DFT results

| formula | symmetry | functional | result |
|---|---|---|---|
| C2 Ga1 Zr4 | #63 | r²SCAN | first-neighbor distance r(Zr–C) 2.29 Å; first-neighbor distance r(Zr–Ga) 2.72 Å |
| Ba1 O8 V2 Zr1 | #164 | r²SCAN | first-neighbor distance r(V–O) 1.64 Å; first-neighbor distance r(Zr–O) 2.08 Å; first-neighbor distance r(Ba–O) 2.84 Å |
| ordered Mg₀.₅Cd₀.₅Se | #160 | r2SCAN+rVV10 | first-neighbor distance r(Mg–Se) 2.56 Å; first-neighbor distance r(Cd–Se) 2.63 Å |
| In1 Sb2 Se1 | #12 | r2SCAN+rVV10 | first-neighbor distance r(In–Se) 2.68 Å; Sb–Sb nearest-neighbor distance 2.84 Å; first-neighbor distance r(In–Sb) 2.85 Å |
| F4 Fe1 Zn1 | #65 | r2SCAN+U | first-neighbor distance r(Zn–F) 1.98 Å; first-neighbor distance r(Fe–F) 2.02 Å |
| Ba1 In2 O14 P4 | #15 | r²SCAN | first-neighbor distance r(P–O) 1.51 Å; first-neighbor distance r(In–O) 2.10 Å; first-neighbor distance r(Ba–O) 2.82 Å |
| Ba2YInS5 | Cmc21 | r2SCAN+rVV10 | first-neighbor distance r(In–S) 2.40 Å; first-neighbor distance r(Y–S) 2.63 Å; first-neighbor distance r(Ba–S) 3.14 Å |
| La2 S5 Sn1 | #55 | r²SCAN | first-neighbor distance r(Sn–S) 2.55 Å; first-neighbor distance r(La–S) 2.84 Å |